Calculated properties

- La3YZn3Ga [R3m]: r2SCAN volume per atom 25.6 A^3/atom
- Pd2Au5AgHg [Cm]: SOGGA calculated energy gap 0.00 eV
- InAl2N3 [Cc], V_N^{×} (site 1 of 3), 36-atom supercell: vdW-DF3-opt1 calculated maximum bandgap in the neighbourhood of the Fermi energy 2.243 eV, calculated HOMO-LUMO energy gap ΔEHL 0.000 eV
- Mg2CdZn2S5 [I-4m2]: HSE06 ΔEf -1.16 eV/atom